Calculated properties

compound, case, theory, remark, interaction energy (0.1 Å apart) [eV], interaction energy (0.125 Å apart) [eV], interaction energy (0.15 Å apart) [eV], interaction energy (0.2 Å apart) [eV], interaction energy (0.25 Å apart) [eV], interaction energy (0.3 Å apart) [eV]
neutral N atom interacting with a neutral Ca atom in vacuum, "lowest electronic state found, relative to the separate atoms", scalar-relativistic Hartree-Fock, not checked against measurements, 10352.2, 7276.0, 5374.7, 3184.3, 2008.3, 1332.4